Ti4C3N (Pm-3m), neutral C vacancy, C-rich by r2SCAN meta-GGA -> defect formation energy without geometry optimisation 1.48 eV, total moment difference (final − initial) 0.0 μB
BaFe2P2 (I4/mmm), neutral Ba vacancy, Ba-rich by r2SCAN meta-GGA -> defect formation energy without geometry optimisation 3.56 eV, total moment difference (final − initial) 0.0 μB
wurtzite-derived Zn2PN3, neutral vacant N site, 8b lattice site, (x, y, z) = (0.14, 0.2, 0.4), N-rich chemical potential limit by r2SCAN meta-GGA -> defect formation energy without geometry optimisation 4.06 eV, total moment difference (final − initial) 1 μB
BiF5 (I4/m), neutral Bi vacancy, Bi-rich by r2SCAN+rVV10 -> defect formation energy without geometry optimisation 16.12 eV, total moment difference (final − initial) 1 μB
cubic Ca3Ni4Ga4 (I-43m), neutral vacant Ga site, Ga-rich by r2SCAN meta-GGA -> defect formation energy without geometry optimisation 2.59 eV, total moment difference (final − initial) 0.0 μB
Zr3Al2O (P4132), neutral Zr vacancy, Zr-rich by r2SCAN meta-GGA -> defect formation energy without geometry optimisation 2.76 eV, total moment difference (final − initial) 0.0 μB
hexagonal ThAgIn (P6_3/mmc), neutral vacant Ag site, Ag-rich by r2SCAN meta-GGA -> defect formation energy without geometry optimisation 1.21 eV, total moment difference (final − initial) 0.0 μB
NZP-type CaZr4(PO4)6, neutral vacant O site, at (0.04, 0.21, 0.69), Wyckoff 18f, μ_O at the O-rich limit by r2SCAN meta-GGA -> defect formation energy without geometry optimisation 5.54 eV, total moment difference (final − initial) 0.0 μB
orthorhombic RhPO4 (Imma), neutral vacant O site, 16j site at (0.22, 0.14, 0.56), O-rich conditions by r2SCAN meta-GGA -> defect formation energy without geometry optimisation 4.41 eV, total moment difference (final − initial) 0.0 μB
hexagonal CaNi2Si (P6_3/mmc), neutral vacant Ca site, Ca-rich by r2SCAN meta-GGA -> defect formation energy without geometry optimisation 3.34 eV, total moment difference (final − initial) 0.0 μB
cubic Mo3Pd2N (P4_132), neutral vacant N site, N-rich by r2SCAN meta-GGA -> defect formation energy without geometry optimisation 2.92 eV, total moment difference (final − initial) 0.0 μB
trigonal Sc2C (P-3m1), neutral vacant Sc site, Sc-rich by r2SCAN meta-GGA -> defect formation energy without geometry optimisation 4.80 eV, total moment difference (final − initial) 2.1 μB
Be5Te3Se2 (I-4m2), neutral Te vacancy, site 2c at 0 0.5 0.25, Te-rich by r2SCAN meta-GGA -> defect formation energy without geometry optimisation 4.70 eV, total moment difference (final − initial) 0.0 μB
GaSb-I, neutral vacant Ga site, Ga-rich by r2SCAN+rVV10 -> defect formation energy without geometry optimisation 2.67 eV
monoclinic wolframite-type CuWO4, neutral vacant W site, W-rich by r2SCAN meta-GGA -> defect formation energy without geometry optimisation 17.66 eV, total moment difference (final − initial) 4 μB
cubic ZnS2 (Pa-3), neutral vacant S site, S-rich by r2SCAN meta-GGA -> defect formation energy without geometry optimisation 1.74 eV, total moment difference (final − initial) 0.0 μB